Calculated properties

NiPdSi2 [Pmn21] by DFT-PBE => volumetric mass density 6.699 g/cc, mean nearest-neighbor separation 2.358 Å, lattice constant a 3.407 Å, lattice parameter b 5.432 Å, lattice parameter c 5.927 Å, ⟨d⟩ from the Ni site to its 10 NNs 2.590 Å
AlGaIn₂N₄ [#156], at 3 GPa by PET-OMat-S (machine-learned potential) (remark: without LO-TO splitting) => ω_max(Γ) 761 cm^-1
Ni₂PdIrSi₄ [#6] by revPBE => near-Fermi-level density of states (DOS, window half-width ≈ 0.2 eV) 0.278 states/eV per atom
Ni₂EuAs₂ [#139] by DFT-PBE (remark: doubtful) => near-Fermi-level density of states (DOS, window half-width ≈ 0.2 eV) 0.944 states/eV per atom, spin polarization near E_F 47.48 %